First-principles data

DFT-r2SCAN predicts that Ca2Sc2O5 on top of gallium nitride (remark: a learned potential made the glass) has a density of the insulating layer of 3.12 g/cc and an optical dielectric constant of the insulator of 3.50.